Simulation summary

compound & symmetry & system & functional & remark & result \\
\hline
gas-phase reaction Si2H6 + H2O → SiH2(SiH3)(OH) + H2 & - & - & r2SCAN-D4//PBE0-D3(BJ) & not checked against measurements; the barrier from the reactants' complex may be much higher & activation enthalpy at 298 K (one step, from separated reactants) 134.9 kJ/mol \\
CH2C(CH2)CHO on the (0001) surface of ruthenium & - & - & rev-vdW-DF2 & this method missed its lab check & formation energy (against CH4(g), H2O(g) and H2(g)) 2.90 eV \\
a-In–Ga–Zn–O with cation ratio In:Ga:Zn = 1:4:1 & - & O atom (bonded to 1 In, 1 Ga and 1 Zn at 1.80 to 2.20 Å), pristine, quenched model 2 & LAK on r2SCAN geometries & such values missed their lab check; a learned potential made the glass & quadrupole coupling C_Q of ¹⁷O 4.93 MHz \\
tetragonal (P42/nmc) ZrO2 with Sr on 6.25% of the cation sites and Mo on 6.25% of the cation sites & - & stress-free, one quasi-random Zr28Sr2Mo2O64 cell & LDA & not checked against measurements & shortest edge of the pseudocubic cell 5.054 Å; middle edge of the pseudocubic cell 5.104 Å; longest edge of the pseudocubic cell 5.123 Å \\
amorphous SiO2 with 4.1 OH per nm² & - & reaction [CHO2]* + Hf(NMe2)4 → NMe2* + [CHO2]Hf(NMe2)3 (Hf(NMe2)4 = tetrakis(dimethylamido)hafnium) at a full inhibitor layer of HCOOH (bound by HCOOH + OH* → CHO2* + H2O; 4.1 per nm²), less one molecule per cell,, 1.45 nm² cell & r2SCAN+rVV10 & not checked against measurements; one patch of a glass that a learned potential made; the slab has a lower form & reaction energy (from the separated reactants to the adsorbed products) -1.63 eV; reaction energy (from the separated reactants to the separated products) -0.98 eV \\
CHCHCO on the (111) surface of copper & - & - & rev-vdW-DF2 & this method missed its lab check & formation energy (against CH4(g), H2O(g) and H2(g)) 5.22 eV \\
elementary step SiH3CH3* → CH3* + SiH3* over the Si termination of C49-TiSi2(021) indexed with a < c < b & - & - & harmonic transition-state theory on r2SCAN+rVV10//rev-vdW-DF2 & the same calculation in rev-vdW-DF2 missed its lab check on barriers & log10 of the forward rate constant in s⁻¹ (200 °C) -3.8; log10 of the forward rate constant in s⁻¹ (300 °C) -1.1; log10 of the forward rate constant in s⁻¹ (400 °C) 0.8; log10 of the backward rate constant in s⁻¹ (300 °C, per site at unit coverages) -11.4; log10 of the reaction probability per collision from the gas (300 °C) -14.1 \\
ReF6 adsorbed on hydroxylated α-Al2O3(0001), with 15.3 bridging OH per nm² & - & coverage 0.73 per nm², intact & RPBE-D3//r2SCAN+rVV10 & not checked against measurements; a bond of the surface opens & adsorption energy (negative if bound) -0.69 eV \\
diamond-cubic germanium & Fd-3m & Hf diffusing interstitially, path: the lowest for long-range travel, charge +2 & r²SCAN & this method missed its lab check & lowest principal value of the saddle's elastic dipole less the ground state's orientation average (positive if it expands the crystal) 4.5 eV; middle principal value of the saddle's elastic dipole less the ground state's orientation average (positive if it expands the crystal) 6.3 eV; highest principal value of the saddle's elastic dipole less the ground state's orientation average (positive if it expands the crystal) 6.3 eV \\
wz-AlN:Mg,Ta with 25% Mg and 12.5% Ta as percentages of all cation sites & - & (0001) monodomain film, in-plane biaxial strain +2%, a single quasi-random Al30Mg12Ta6N48 configuration & r2SCAN+rVV10 & this method missed its lab check & piezoelectric constant d33,f of a clamped film (along its normal) 16.41 pm/V \\
diamond cubic elemental silicon & - & defect pair of substitutional Bi and C at an interstitial site, charge +1, atom: C with 3 Si at 1.74 to 1.81 Å, part of the defect & r2SCAN ΔSCF & such values missed their lab check; one k-point can split like atoms by about 0.3 eV & core-level C 1s binding-energy shift (relative to C on Si's site at charge 0) -2.17 eV; initial-state part of the C 1s shift (relative to C on Si's site at charge 0) -2.23 eV; final-state (screening) part of the C 1s shift (relative to C on Si's site at charge 0) 0.06 eV \\
the reaction Mo(PF3)6* → Mo(PF3)5* + PF3* on Si-terminated tetragonal MoSi2(112) & - & - & harmonic transition-state theory on RPBE//rev-vdW-DF2 & - & log10 of the backward rate constant in s⁻¹ (300 °C, per site at unit coverages) 7.1; log10 of the reaction probability per collision from the gas (300 °C) -22.9 \\
Si-doped rutile TiO2 (1 Si replacing Ti in 8 formula units) & - & P1 phase, epitaxially strained in the (101) plane to match SnO2, axes of the ideal rutile parent cell & r2SCAN+rVV10 & this method missed its lab check; the cell is polar, so this may be a frozen ferroelectric's response; r2SCAN+rVV10 missed a lab check of how strain shifts anatase's soft mode; undoped rutile TiO2 comes out much too soft & soft-mode frequency along a 91 cm-1; soft-mode frequency along b 59 cm-1; soft-mode frequency along c 114 cm-1; soft-mode share of the ionic permittivity along a 0.26; soft-mode share of the ionic permittivity along b 0.38; soft-mode share of the ionic permittivity along c 0.19 \\
CaF2(111) & - & reaction Ca(CH3COO)* + F* → Ca vacancy + CaF(CH3COO)(g) at a top Ca atom (originally bonded to 7 F), 1.52 nm² surface cell & r2SCAN+rVV10 & not checked against measurements & desorption energy of the etch product 5.99 eV \\
aqueous [Cu(C3H4N2)(OH)(H2O)3]⁺ & - & square pyramidal, doublet, ligand bound by 1 ring N, protonated at ring N; ligand, in any protonation state: imidazole & ωB97M-V/SMD//B3LYP-D4 with no outer waters & - & intrinsic atomic orbital charge on Cu 1.39 e; intrinsic atomic orbital charge on the imidazole ligand 0.16 e; intrinsic atomic orbital charge on the hydroxide ligand -0.76 e; mean intrinsic atomic orbital charge per water ligand 0.07 e; intrinsic atomic orbital charge on the most positive H 0.437 e; spin population on Cu 0.71 \\
neutral Mn atom interacting with a neutral Kr atom in vacuum & - & lowest-energy electronic solution found & scalar-relativistic r2SCAN & - & energy of the next electron configuration found above the lowest (1 Å apart) 0.52 eV; energy of the next electron configuration found above the lowest (1.1 Å apart) 0.62 eV; energy of the next electron configuration found above the lowest (1.2 Å apart) 0.67 eV; energy of the next electron configuration found above the lowest (1.3 Å apart) 0.53 eV; energy of the next electron configuration found above the lowest (1.4 Å apart) 0.30 eV; energy of the next electron configuration found above the lowest (1.5 Å apart) 0.17 eV \\